Calculated properties

HSE06 gives Y on Hf's site next to interstitial H in HfZrO4 (space group Pc) (polar orthorhombic phase, Hf and Zr in alternate (001) planes, charge +1, spin 1/2, about C1 symmetry, nucleus: O with 2 Zr at 2.11 to 2.16 Å, 1 O at 2.34 Å and 1 Y at 2.38 Å, with the most spin) a ¹⁷O isotropic hyperfine coupling constant of -51.6 MHz, a ¹⁷O dipolar hyperfine coupling T (A∥ = a<sub>iso</sub> + 2T) of -95.2 MHz, a ¹⁷O quadrupole coupling constant of -10.4 MHz, an EFG asymmetry parameter η of 0.11, a N↑ − N↓ in the atom's Voronoi cell of 0.613 electrons and an atomic s spin population ρ<sub>s</sub> (PAW sphere) of 0.011 electrons.
PBEsol on HSE06 geometries predicts that the N<sub>O</sub>-Zn<sub>Al</sub> complex in α-alumina (charge -1, spin 1/2, about C1 symmetry, nucleus: O with 3 Al at 1.82 to 1.92 Å and 1 Zn at 1.96 Å, 2.9 Å from the atom with the most spin) has a ¹⁷O isotropic hyperfine coupling constant of -12.5 MHz, a ¹⁷O dipolar hyperfine coupling T (A∥ = a<sub>iso</sub> + 2T) of -5.62 MHz, a ¹⁷O quadrupole coupling constant of 2.31 MHz and a N↑ − N↓ in the atom's Voronoi cell of 0.033 electrons.
DD-PBE0 on HSE06 geometries gives the Ti<sub>Hf</sub>-v<sub>O</sub> complex in ferroelectric orthorhombic hafnium oxide (charge -2, spin 1, on the O site with 4 Hf at a mean 2.18 Å, about C1 symmetry, nucleus: O with 3 Hf at 2.02 to 2.15 Å, 3.5 Å from the atom with the most spin) (remark: the electron may be partly the host's own) a ¹⁷O isotropic hyperfine coupling constant of -3.13 MHz, a ¹⁷O dipolar hyperfine coupling T (A∥ = a<sub>iso</sub> + 2T) of -0.93 MHz, a ¹⁷O quadrupole coupling constant of 1.63 MHz and a N↑ − N↓ in the atom's Voronoi cell of 0.021 electrons.
r2SCAN on HSE06 geometries predicts that Co<sub>Zr</sub> in monoclinic zirconia (charge +1, spin 2, about C1 symmetry, nucleus: O with 1 Co at 2.02 Å and 3 Zr at 2.17 to 2.51 Å, 2.02 Å from the atom with the most spin) (remark: a lower, rearranged state exists; the ground state is unsure; in a test radical the isotropic part was over 25% off the all-electron value) has a ¹⁷O isotropic hyperfine coupling constant of -4.23 MHz and a ¹⁷O dipolar hyperfine coupling T (A∥ = a<sub>iso</sub> + 2T) of -1.85 MHz.
PBEsol on HSE06 geometries predicts that As<sub>Ge</sub> in argutite (germanium dioxide) (charge 0, spin 1/2, about D2h symmetry, nucleus: O with 3 Ge at 1.87 to 1.91 Å, 4.42 Å from the atom with the most spin, mean of 8 alike) (remark: this charge is never the stable one) has a ¹⁷O isotropic hyperfine coupling constant of -11.8 MHz, a ¹⁷O dipolar hyperfine coupling T (A∥ = a<sub>iso</sub> + 2T) of -0.89 MHz, a ¹⁷O quadrupole coupling constant of 7.79 MHz and a N↑ − N↓ in the atom's Voronoi cell of 0.007 electrons.